A Ge-on-La substitution complexed with a vacant O site in hexagonal La2O3 (P-3m1) (charge 0, spin 1/2, on the O site with 4 La at a mean 2.39 Å, about Cs symmetry, nucleus: La with 7 O at 2.34 to 2.94 Å, 3.89 Å from the atom with the most spin, mean of 2 alike) was studied in PBEsol on HSE06 geometries (remark: this charge is never the stable one; the isotropic part lacks core polarization), where its isotropic HFCC for lanthanum-139 equals 9.28 MHz and its anisotropic HF constant b of ¹³⁹La (defined by A∥ = a + 2b) equals 2.42 MHz.